| crystal | symmetry | case | method | remark | result |
|---|---|---|---|---|---|
| KAg2SbSe4 | I-42m | -0.5% biaxial strain in the (100) plane | optB88-vdW | - | density of states within about 0.2 eV of the Fermi level 0.021 states/eV per atom |
| Ta2VCN2 | Cm | - | DFT-PBEsol | - | density of states within about 0.2 eV of the Fermi level 0.532 states/eV per atom; shear modulus (Hill average) 213.7 GPa; Young's modulus (Hill average) 528.8 GPa; resistivity times mean free path, ρλ (mean over directions) 13.11 10⁻¹⁶ Ω m²; Poisson's ratio (Hill average) 0.237; longitudinal speed of sound in a polycrystal 7.085 km/s |
| Sn2Si3C4Ge | P3m1 | - | OFR2 | - | density of states within about 0.2 eV of the Fermi level 0.098 states/eV per atom |
| PSc4Se3 | Pm-3m | +2% biaxial (111) strain at constant perpendicular cell length | TM | - | density of states within about 0.2 eV of the Fermi level 0.498 states/eV per atom; energy relative to the unstrained cell 8.821 meV/atom; mean in-plane stress, positive in tension 3.778 GPa |
| molybdenum mononitride | P6_3/mmc | at 1.5 GPa | TPSS | - | density of states within about 0.2 eV of the Fermi level 0.380 states/eV per atom |
| In2PdZn3Zr2 | P-4m2 | in the unit cell of Zr2PdCu3In2 | DFT-r2SCAN | - | density of states within about 0.2 eV of the Fermi level 0.393 states/eV per atom |
| NbPt2 | I4/mmm | - | DFT-PBEsol | - | density of states within about 0.2 eV of the Fermi level 0.478 states/eV per atom; mean Fermi velocity 4.697 10⁵ m/s; shear modulus (Hill average) 69.99 GPa; Young's modulus (Hill average) 193.0 GPa; elastic constant C11 305.4 GPa; elastic constant C12 286.1 GPa |
| TiW3 | Fm-3m | - | DFT-HSE06 | doubtful | density of states within about 0.2 eV of the Fermi level 0.683 states/eV per atom |
| AgIn | C2/m | - | DFT-HSE06 | - | density of states within about 0.2 eV of the Fermi level 0.274 states/eV per atom; mean Fermi velocity 13.73 10⁵ m/s |
| molybdenum diphosphide | C2/m | at 12 GPa | DFT-r2SCAN | - | density of states within about 0.2 eV of the Fermi level 0.181 states/eV per atom |
| Br3ClIr | Cc | - | rVV10 | - | density of states within about 0.2 eV of the Fermi level 1.043 states/eV per atom; spin polarisation near the Fermi level -12.86 %; largest spin moment on one atom 0.219 μB |
| niobium diphosphide | Immm | - | DFT-PBEsol | - | density of states within about 0.2 eV of the Fermi level 0.142 states/eV per atom; Drude plasma energy (mean over directions) 1.712 eV; resistivity times mean free path, ρλ (mean over directions) 71.65 10⁻¹⁶ Ω m² |
| SnP | R-3m | - | DFT (LDA) | - | density of states within about 0.2 eV of the Fermi level 0.094 states/eV per atom |
| trimolybdenum phosphide | Pm-3n | - | DFT-HSE06 | doubtful | density of states within about 0.2 eV of the Fermi level 0.493 states/eV per atom |
| BiSbSc2 | P6_3/mmc | +1% (0001) biaxial strain | DFT-HSE06 | - | density of states within about 0.2 eV of the Fermi level 0.142 states/eV per atom; energy relative to the unstrained cell 1.844 meV/atom; mean in-plane stress, positive in tension 1.067 GPa |
| Cu3O | P-31m | - | LDA (VWN) | - | density of states within about 0.2 eV of the Fermi level 0.231 states/eV per atom |
| Cu3Mo3Rh2 | Amm2 | - | DFT-r2SCAN | - | density of states within about 0.2 eV of the Fermi level 1.008 states/eV per atom |
| NScZr | P-6m2 | -1.5% (11-20) biaxial strain | r²SCAN+SOC | - | density of states within about 0.2 eV of the Fermi level 0.331 states/eV per atom; energy relative to the unstrained cell 6.324 meV/atom; mean in-plane stress, positive in tension -4.337 GPa |
| Se2TaTe2W | P3m1 | +0.5% (0001) biaxial strain | DFT (LDA) | - | density of states within about 0.2 eV of the Fermi level 0.511 states/eV per atom |
| D022 Pd3Ta | - | uniaxial strain ε = +1.2% along [100] | DFT-PBEsol | - | density of states within about 0.2 eV of the Fermi level 0.357 states/eV per atom; mean Fermi velocity 5.302 10⁵ m/s; energy relative to the unstrained cell 1.193 meV/atom; uniaxial stress, positive in tension 2.088 GPa |
| CSi4 | R-3m | - | DFT-r2SCAN | - | density of states within about 0.2 eV of the Fermi level 0.113 states/eV per atom |
| Ag2Al3Cu | P-3m1 | in the unit cell of Pd2CuAl3 | DFT (LDA) | - | density of states within about 0.2 eV of the Fermi level 0.314 states/eV per atom |
| Hf2Au3Li | P4mm | - | AM05 | - | density of states within about 0.2 eV of the Fermi level 0.560 states/eV per atom |
| AuLaPt2 | P4/mmm | - | DFT (LDA) | - | density of states within about 0.2 eV of the Fermi level 0.348 states/eV per atom; mean Fermi velocity 3.644 10⁵ m/s |
| Mg3ScY2 | P4/mmm | - | PBEsol+SOC | - | density of states within about 0.2 eV of the Fermi level 1.289 states/eV per atom |
| Ga3AlSbN3 | Pm | - | DFT-PBEsol | - | density of states within about 0.2 eV of the Fermi level 0.190 states/eV per atom |
| AsIn3Sb2 | P3m1 | - | TASK | - | density of states within about 0.2 eV of the Fermi level 0.020 states/eV per atom |
| AlCo2Ge2 | P-3m1 | +2% (0001) biaxial strain | WC | - | density of states within about 0.2 eV of the Fermi level 0.369 states/eV per atom |
| C4MoSi2Ti | P3m1 | - | optB88-vdW | - | density of states within about 0.2 eV of the Fermi level 0.268 states/eV per atom |
| Ir3Re | P6_3/mmc | - | AM05 | doubtful | density of states within about 0.2 eV of the Fermi level 0.757 states/eV per atom |
| GePdTa | P-6m2 | - | DFT-PBEsol | - | density of states within about 0.2 eV of the Fermi level 0.667 states/eV per atom; shear modulus (Hill average) 66.00 GPa; Young's modulus (Hill average) 178.9 GPa; elastic constant C11 299.9 GPa; elastic constant C12 209.8 GPa; elastic constant C13 132.3 GPa |
| AlIrMo3Ti3 | R3 | - | DFT (LDA) | - | density of states within about 0.2 eV of the Fermi level 0.747 states/eV per atom |